Calculated properties

We ran r²SCAN+rVV10 on Cr substituting for Mo in TaWMoP3 in P-6m2 (1 in 6) and found that its density of states within about 0.4 eV of the Fermi level is 0.421 states/eV per atom. We ran DFT (PBEsol) on PtAgCu5Al(11-20) in R3m, #160 (8.3 Å slab) and found that its surface energy is 1.54 J/m². When LiVTiSe4(0 1 0) in Cm, #8 (3.5 Å slab) is calculated with DFT (LDA), the calculated band gap is 0.00 eV. We ran DFT (PBEsol) on a slab model of the (010) surface of Ir2MnTe6 (approximately 8 Å thick, indexed in the unit cell of the ordered structure) and found that its calculated band gap is 0.00 eV. When the point defect V_Y[0] (next to 4 As and 2 Sb) in Y4As3Sb in Cmmm, #65 (32-site supercell, all Δμ = 0 relative to the elemental phases) is calculated with r²SCAN+SOC (remark: doubtful: it includes the strain energy of another functional's geometry), the formation energy is 6.03 eV. When a neutral Ir vacancy in LaIrAs2 in R-3m (32-atom cell) is calculated with hybrid DFT (HSE06), the calculated gap between filled and empty levels is 0.000 eV. We ran hybrid DFT (HSE06) on SrCaMg2Co2Ga4 in P4/mmm, #123 and found that its calculated band gap is 0.00 eV. When Ni5Cu4 in I4/mmm, #139 is calculated with PBEsol+DMFT, the largest lasting moment of a d shell in the paramagnet is 0.277 μB, the largest instantaneous moment of a d shell is 1.010 μB and the mass enhancement of the quasiparticles is 2.057. We ran DFT (PBEsol) on Nb2Pt in P4/nmm, #129 and found that its calculated band gap is 0.00 eV. As measured, Nb2Pt (P42/mnm) has a band gap of 0 eV (a metal, no gap). We ran DFT (PBEsol) on YVGe(1 0 0) in P4/nmm, #129 (9.6 Å slab) and found that its surface energy is 1.76 J/m². When BaCuCrTe3(0 1 0) in P21/m, #11 (10.5 Å slab) is calculated with hybrid DFT (HSE06), the magnetic moment is 0.50 μB per atom. We ran r²SCAN+D4 on a neutral Te vacancy (site 1 of 3) in a sheet of Sb4Se3Te3 (20-atom cell, from the pure elements) (remark: doubtful: it includes the strain energy of another functional's geometry) and found that its formation energy is 1.47 eV. When As substituting for S (site 1 of 3) in In2S3 in I41/amd (1 in 24) is calculated with r²SCAN+rVV10 (remark: doubtful), the net spin moment of the cell is 0.333 μB and the largest spin moment on one atom is 0.118 μB. When the point defect Br_I in Mo3S3I in R-3, #148 (substitution level 1/4) is calculated with DFT (r2SCAN), the lattice constant a is 9.717 Å, the lattice constant c is 10.49 Å, the mean distance from the doped site to its 3 nearest neighbours is 2.644 Å and the change in volume per atom is -0.911 %. We ran rVV10 on the point defect V_Ti[0] in TiClI2 in Cmcm, #63 (32-site supercell, all Δμ = 0 relative to the elemental phases) (remark: doubtful) and found that its formation energy is 1.92 eV. We ran hybrid DFT (HSE06) on Sc2PdPt8Bi in I4/mmm, #139 (middle dopant pair) and found that its density of states within about 0.4 eV of the Fermi level is 0.401 states/eV per atom.